With r2SCAN, we obtain for TcRbF6 (R-3m, #166) (remark: doubtful: the average over energy may be far from the value at the Fermi level itself, and can even change the other way) an average DOS within approximately ±0.4 eV of the Fermi level of 1.037 states/eV per atom.